Simulation summary

## monoclinic SnGe2SiO8 (P2, No. 3), neutral vacant oxygen site (site 4 of 4), 24-atom host supercell
PBEsol results
mean outward relaxation of the nearest neighbours around the defect: -0.085 Å
largest displacement magnitude among host-lattice atoms: 0.306 Å

## Ti3Ta2Nb3C4 (P3m1)
PET-OMAD-S (machine-learned potential) results
c44: 55.68 GPa
Hill-averaged Poisson ratio: 0.299

## trigonal Hf2Se3Te (P3m1, No. 156), chlorine incorporated on the selenium sublattice (site 1 of 3), on 1 of 12 sublattice sites
PET-MAD-S 1.6 (machine-learned potential) results
remark: doubtful: it includes the strain energy of another functional's geometry
energy of substitution: -0.86 eV

## orthorhombic MoTi3N2 (Imm2, No. 44), (010) facet, film thickness 4.2 Å
r2SCAN results
mean density of states in a window of roughly ±0.2 eV centred on E_F: 0.887 states/eV per atom

## clinosafflorite (CoAs2), (010) facet, film thickness 11.6 Å
r²SCAN+rVV10 results
EA: 4.96 eV

## 6R-PbI2
HSE06 results
computed direct gap E_g,dir: 2.925 eV
measured: PbI2 (P-3m1): band gap 2.4 eV (approximate)

## cubic Au (Im-3m, No. 229), (110) facet, film thickness 4.7 Å
AM05 results
remark: doubtful: it includes the strain energy of another functional's geometry
surface formation energy: 1.07 J/m^2
measured: Au (Fm-3m): mean surface energy 1.41 J/m² (near melting point)

## 3R-MoS2, two-dimensional (2D) nanosheet, 4-layer
PBE+D2 results
computed bandgap: 0.87 eV

## TiNiSi2 (Pmmn), (100) surface, 9.6 Å film
PBEsol results
electron work function: 4.61 eV

## BiIn, (100)-oriented slab, t ≈ 12 Å, outermost Bi atoms replaced with Sb
PBE results
electron work function: 4.16 eV

## tetragonal PbYPS (P4/mmm, No. 123)
PET-OMAD-S (machine-learned potential) results
bulk elastic modulus: 73 GPa

## Ge3Sc2Se3Te3 (P-1), S substituting for Se (6-fold site), 1 in 9
PBEsol results
cell parameter a: 5.614 Å
cell parameter along the b axis: 6.971 Å
lattice parameter c: 7.941 Å
mean dopant–neighbour distance over the 6 closest atoms: 2.776 Å
relative change in volume per atom: -0.690 %

## NiSi, (001)-oriented slab, approximately 11 Å thick
PBEsol results
mean density of states in a window of roughly ±0.2 eV centred on E_F: 0.412 states/eV per atom

## rhombohedral Al4C3, (11-20) facet, film thickness 8.3 Å
PBEsol results
ionization potential (IP): 4.82 eV

## 3R-WS2 (R3m, No. 160), two-dimensional (2D) nanosheet, 2-layer
PBE results
remark: doubtful
EA: 3.82 eV

## monoclinic Hf2SSe3 (Pm, No. 6), tellurium incorporated on the selenium sublattice (site 1 of 3), on 1 of 12 sublattice sites
PET-OMat-S+D3(BJ) (machine-learned potential) results
energy of substitution: 0.85 eV